First-principles data

[r²SCAN+rVV10] fluorinated silicate glass (SiOF) containing 7 at.% F (Si36F8O68 cell), reaction Si-F + H2S → Si-SH + HF of one molecule with one Si-F bond, at one 1.58 Å bond picked for a low transition state and for a low product, with the attacked Si bonded to 1 F and 3 O, and the leaving F to 1 Si, in the product (remark: the glass is a bond-switching model): Si–S distance (attacked atom to the molecule's S) = 2.10 angstrom